First-principles data

Calculations on the Y_Hf-In_Hf complex in monoclinic HfO2 (P21/c) with PBE0 (remark: the host may rearrange around In_Hf–Y_Hf(0)) yield a pair binding energy ((In_Hf–Y_Hf)^{0} formed from In_Hf^{0} + Y_Hf^{0}, positive if bound) of 1.15 eV.